First-principles data

Task: estimate the PBEsol result for hexagonal ZnSc6Te2 (space group P-62m, No. 189).
Answer: volume per atom 21.5 Å³ per atom

Task: estimate the r²SCAN+D3(BJ) result for rhombohedral SnMgS3 (space group R-3, No. 148).
Answer: volume per atom 20.7 Å³ per atom